Compound; System; Theory; Remark; Result
isolated system of two neutral lanthanum atoms; lowest electronic state found, unrestricted calculation; scalar-relativistic MP2; unlike r2SCAN's; "net number of unpaired spins (1.1 Å apart) 0.00; net number of unpaired spins (2 Å apart) 0.00; net number of unpaired spins (2.6 Å apart) 0.00"
an isolated pair of neutral Pd and Re atoms; lowest electronic state found, spin-unrestricted; scalar-relativistic CCSD(T); unlike r2SCAN's; "net number of unpaired spins (0.4 Å apart) 3; net number of unpaired spins (1.1 Å apart) 3; net number of unpaired spins (1.6 Å apart) 1"
isolated system of two neutral cobalt atoms; lowest electronic state found, unrestricted calculation; scalar-relativistic ωB97M-V; unlike r2SCAN's; "net number of unpaired spins (1.4 Å apart) 2; net number of unpaired spins (1.8 Å apart) 4; net number of unpaired spins (2 Å apart) 0.00"
an isolated pair of neutral Cu and Cd atoms; lowest electronic state found, spin-unrestricted; scalar-relativistic r²SCAN; -; "net number of unpaired spins (1.3 Å apart) 1; net number of unpaired spins (1.4 Å apart) 1; net number of unpaired spins (1.5 Å apart) 1; net number of unpaired spins (1.6 Å apart) 1; net number of unpaired spins (1.8 Å apart) 1; net number of unpaired spins (2 Å apart) 1"
Se–Te pair (neutral atoms, isolated); lowest electronic state found, unrestricted calculation; scalar-relativistic Hartree-Fock; unlike r2SCAN's; "net number of unpaired spins (0.35 Å apart) 2; net number of unpaired spins (0.4 Å apart) 2; net number of unpaired spins (0.6 Å apart) 2"
B–Si pair (neutral atoms, isolated); lowest electronic state found, unrestricted calculation; scalar-relativistic r²SCAN; -; "net number of unpaired spins (0.07 Å apart) 1; net number of unpaired spins (0.1 Å apart) 1; net number of unpaired spins (0.125 Å apart) 1; net number of unpaired spins (0.15 Å apart) 1; net number of unpaired spins (0.2 Å apart) 1; net number of unpaired spins (0.25 Å apart) 1"
an isolated pair of neutral Te and Re atoms; lowest electronic state found, spin-unrestricted; scalar-relativistic Hartree-Fock; unlike r2SCAN's; "net number of unpaired spins (1.6 Å apart) 5; net number of unpaired spins (1.8 Å apart) 5"
an isolated pair of neutral Ca and Ta atoms; lowest electronic state found, spin-unrestricted; scalar-relativistic PBE0; unlike r2SCAN's; net number of unpaired spins (1.8 Å apart) 1
Na–Ge pair (neutral atoms, isolated); lowest electronic state found, unrestricted calculation; scalar-relativistic Hartree-Fock; unlike r2SCAN's; "net number of unpaired spins (1.1 Å apart) 3; net number of unpaired spins (1.2 Å apart) 3"
Ge–La pair (neutral atoms, isolated); lowest electronic state found, unrestricted calculation; scalar-relativistic r²SCAN; -; "net number of unpaired spins (2.2 Å apart) 1; net number of unpaired spins (2.4 Å apart) 1"
Li–As pair (neutral atoms, isolated); lowest electronic state found, unrestricted calculation; scalar-relativistic r²SCAN; -; "net number of unpaired spins (0.35 Å apart) 0.00; net number of unpaired spins (0.4 Å apart) 0.00; net number of unpaired spins (0.45 Å apart) 0.00; net number of unpaired spins (0.5 Å apart) 0.00; net number of unpaired spins (0.6 Å apart) 0.00; net number of unpaired spins (0.7 Å apart) 0.00"
Li–Cu pair (neutral atoms, isolated); lowest electronic state found, unrestricted calculation; scalar-relativistic Hartree-Fock; unlike r2SCAN's; "net number of unpaired spins (0.6 Å apart) 2; net number of unpaired spins (0.7 Å apart) 2; net number of unpaired spins (0.8 Å apart) 2"
Mg–Ba pair (neutral atoms, isolated); lowest electronic state found, unrestricted calculation; scalar-relativistic MP2; "less sure, as one determinant describes the pair poorly; unlike r2SCAN's"; net number of unpaired spins (3.25 Å apart) 0.00
an isolated pair of neutral Ni and Zr atoms; lowest electronic state found, spin-unrestricted; scalar-relativistic MP2; unlike r2SCAN's; net number of unpaired spins (1.6 Å apart) 0.00
H–Ca pair (neutral atoms, isolated); lowest electronic state found, unrestricted calculation; scalar-relativistic r²SCAN; spin-contaminated, so the true ground state's may differ; "net number of unpaired spins (0.05 Å apart) 1; net number of unpaired spins (0.07 Å apart) 1; net number of unpaired spins (0.1 Å apart) 1"
Cr–Ge pair (neutral atoms, isolated); lowest electronic state found, unrestricted calculation; scalar-relativistic r²SCAN; spin-contaminated, so the true ground state's may differ; "net number of unpaired spins (1.6 Å apart) 4; net number of unpaired spins (1.8 Å apart) 4; net number of unpaired spins (2 Å apart) 4; net number of unpaired spins (2.2 Å apart) 4"
an isolated pair of neutral Cu and As atoms; lowest electronic state found, spin-unrestricted; scalar-relativistic LDA; unlike r2SCAN's; net number of unpaired spins (0.45 Å apart) 2
Tc–Bi pair (neutral atoms, isolated); lowest electronic state found, unrestricted calculation; scalar-relativistic ωB97M-V; unlike r2SCAN's; "net number of unpaired spins (0.5 Å apart) 2; net number of unpaired spins (1 Å apart) 0.00; net number of unpaired spins (1.5 Å apart) 0.00; net number of unpaired spins (2.2 Å apart) 2; net number of unpaired spins (2.4 Å apart) 2"
an isolated pair of neutral C and Na atoms; lowest electronic state found, spin-unrestricted; scalar-relativistic r²SCAN; -; "net number of unpaired spins (0.7 Å apart) 3; net number of unpaired spins (0.8 Å apart) 1; net number of unpaired spins (0.9 Å apart) 1; net number of unpaired spins (1 Å apart) 1; net number of unpaired spins (1.1 Å apart) 1; net number of unpaired spins (1.2 Å apart) 1"
an isolated pair of neutral Cr and Hg atoms; lowest electronic state found, spin-unrestricted; scalar-relativistic PBE0; unlike r2SCAN's; net number of unpaired spins (1.2 Å apart) 2
Si–As pair (neutral atoms, isolated); lowest electronic state found, unrestricted calculation; scalar-relativistic r²SCAN; -; "net number of unpaired spins (1.8 Å apart) 1; net number of unpaired spins (2 Å apart) 1"
P–In pair (neutral atoms, isolated); lowest electronic state found, unrestricted calculation; scalar-relativistic MP2; unlike r2SCAN's; net number of unpaired spins (2 Å apart) 0.00
an isolated pair of neutral Zr and Ag atoms; lowest electronic state found, spin-unrestricted; scalar-relativistic Hartree-Fock; unlike r2SCAN's; "net number of unpaired spins (0.3 Å apart) 3; net number of unpaired spins (0.45 Å apart) 3; net number of unpaired spins (0.5 Å apart) 5; net number of unpaired spins (1.3 Å apart) 5"
P–Mo pair (neutral atoms, isolated); lowest electronic state found, unrestricted calculation; scalar-relativistic r²SCAN; spin-contaminated, so the true ground state's may differ; net number of unpaired spins (2 Å apart) 3
Zr–Ru pair (neutral atoms, isolated); lowest electronic state found, unrestricted calculation; scalar-relativistic Hartree-Fock; unlike r2SCAN's; "net number of unpaired spins (0.35 Å apart) 2; net number of unpaired spins (0.4 Å apart) 0.00; net number of unpaired spins (0.45 Å apart) 4; net number of unpaired spins (0.6 Å apart) 0.00; net number of unpaired spins (0.7 Å apart) 0.00"
Br–Nb pair (neutral atoms, isolated); lowest electronic state found, unrestricted calculation; scalar-relativistic PBE0; unlike r2SCAN's; "net number of unpaired spins (0.3 Å apart) 2; net number of unpaired spins (1.3 Å apart) 2; net number of unpaired spins (1.4 Å apart) 2; net number of unpaired spins (1.5 Å apart) 2; net number of unpaired spins (1.6 Å apart) 2"
As–Ta pair (neutral atoms, isolated); lowest electronic state found, unrestricted calculation; scalar-relativistic r²SCAN; spin-contaminated, so the true ground state's may differ; "net number of unpaired spins (1.2 Å apart) 2; net number of unpaired spins (1.6 Å apart) 0.00; net number of unpaired spins (1.8 Å apart) 0.00; net number of unpaired spins (2 Å apart) 0.00"
isolated system of two neutral titanium atoms; lowest electronic state found, unrestricted calculation; scalar-relativistic LDA; unlike r2SCAN's; "net number of unpaired spins (1 Å apart) 2; net number of unpaired spins (1.1 Å apart) 2; net number of unpaired spins (1.2 Å apart) 2; net number of unpaired spins (1.3 Å apart) 2; net number of unpaired spins (1.4 Å apart) 2; net number of unpaired spins (1.5 Å apart) 2"
W–Os pair (neutral atoms, isolated); lowest electronic state found, unrestricted calculation; scalar-relativistic r²SCAN; -; "net number of unpaired spins (0.45 Å apart) 2; net number of unpaired spins (0.5 Å apart) 0.00; net number of unpaired spins (0.6 Å apart) 2; net number of unpaired spins (0.7 Å apart) 4; net number of unpaired spins (0.8 Å apart) 4; net number of unpaired spins (1.2 Å apart) 2"
an isolated pair of neutral Fe and Cu atoms; lowest electronic state found, spin-unrestricted; scalar-relativistic CCSD(T); unlike r2SCAN's; net number of unpaired spins (0.5 Å apart) 3
an isolated pair of neutral Ca and Ti atoms; lowest electronic state found, spin-unrestricted; scalar-relativistic r²SCAN; -; "net number of unpaired spins (0.2 Å apart) 0.00; net number of unpaired spins (0.25 Å apart) 2; net number of unpaired spins (0.3 Å apart) 2; net number of unpaired spins (0.35 Å apart) 2; net number of unpaired spins (0.4 Å apart) 0.00; net number of unpaired spins (0.45 Å apart) 0.00"
Kr–Hf pair (neutral atoms, isolated); lowest electronic state found, unrestricted calculation; scalar-relativistic r²SCAN; spin-contaminated, so the true ground state's may differ; "net number of unpaired spins (1.2 Å apart) 0.00; net number of unpaired spins (1.3 Å apart) 0.00; net number of unpaired spins (1.4 Å apart) 0.00; net number of unpaired spins (1.5 Å apart) 0.00; net number of unpaired spins (1.6 Å apart) 0.00; net number of unpaired spins (1.8 Å apart) 2"